HfRuIr₆ [P4/mmm]
functional: MACE-MPA-0 (machine-learned potential)
lowest optical phonon at the zone centre (negative if imaginary): 97.93 cm⁻¹

CdZn2SeTeS [Cm]
functional: r2SCAN meta-GGA
lowest optical phonon at the zone centre (negative if imaginary): 29.87 cm⁻¹

ordered HfS₁.₅Se₀.₅ [Pm], biaxially strained by -0.75% in the (100) plane
functional: PET-MAD-S 1.6+D3(BJ) (machine-learned potential)
lowest optical phonon at the zone centre (negative if imaginary): 62.01 cm⁻¹

FePt₂Sb [I4/mmm]
functional: r2SCAN meta-GGA
lowest optical phonon at the zone centre (negative if imaginary): 22.30 cm⁻¹

RhPtZnGa [Pmmm]
functional: HSE06 hybrid DFT
lowest optical phonon at the zone centre (negative if imaginary): 116.4 cm⁻¹

ZrHfS₃Te [P3m1], +1% (0001) biaxial strain, out-of-plane dimension fixed
functional: rVV10
lowest optical phonon at the zone centre (negative if imaginary): 17.28 cm⁻¹

BaAlAu₂Ga [I4̄m2]
functional: DFT (PBEsol)
lowest optical phonon at the zone centre (negative if imaginary): 62.22 cm⁻¹
resistivity from phonons at 300 K (in the basal plane): 24.51 μΩ cm
resistivity from phonons at 300 K (along c): 55.94 μΩ cm
electron-phonon coupling constant λ: 0.718
electrons' mean free path at 300 K: 4.555 nm

HfVTi2N4 [Pmmm]
functional: PET-MAD-S 1.6 (machine-learned potential)
lowest optical phonon at the zone centre (negative if imaginary): -157.4 cm⁻¹

MgBeGe₂As₄ [I4̄]
functional: BEEF-vdW
lowest optical phonon at the zone centre (negative if imaginary): 82.08 cm⁻¹

n = 3 Ruddlesden-Popper Ba₄Pb₃O₁₀
functional: DFT (PBEsol)
lowest optical phonon at the zone centre (negative if imaginary): 27.70 cm⁻¹

Fe3Ge [Fm-3m], +1.2% uniaxial strain along [111]
functional: r2SCAN meta-GGA
lowest optical phonon at the zone centre (negative if imaginary): 184.1 cm⁻¹

Li₃VSe₂Te₂ [Cmm2]
functional: GAM
lowest optical phonon at the zone centre (negative if imaginary): 36.35 cm⁻¹

As4S3O [P1], +3% biaxial strain in the (001) plane
functional: rVV10
lowest optical phonon at the zone centre (negative if imaginary): 52.54 cm⁻¹

Sc₄Ga₂N [I4/mmm]
functional: HSE06 hybrid DFT
lowest optical phonon at the zone centre (negative if imaginary): 119.5 cm⁻¹

Cs₄Pt₂S₂TeSe [Cm], at 6 GPa
functional: r2SCAN meta-GGA
lowest optical phonon at the zone centre (negative if imaginary): 35.14 cm⁻¹
mean electronic relative permittivity: 6.181
long-wavelength refractive index (mean over directions): 2.486

PbSi₂CGe₂ [P3m1], biaxially strained by +3% in the (112̄0) plane
functional: DFT (PBEsol)
lowest optical phonon at the zone centre (negative if imaginary): 57.60 cm⁻¹